Simulation summary

Within r2SCAN meta-GGA, a Si dangling bond (backed by three C) with added S near the interface of nitrided SiO2 on the polar faces of 4H-SiC (d = 0.7 Å into 4H-SiC, interface 1, 4H-SiC (0001) (Si face)/nitrided SiO2) (remark: one site in one model; the site was built around H, so may be tight; a lower structure may be missing; its depth differs with its charge; not checked against measurements) is found to have a passivation reaction energy (negative if exothermic) exchanging atoms with orthorhombic S8 (Fermi level at mid-gap of 4H-SiC) of -0.58 eV and a passivation reaction energy (negative if exothermic) from H2S, releasing H2 (Fermi level at mid-gap of 4H-SiC) of -0.29 eV.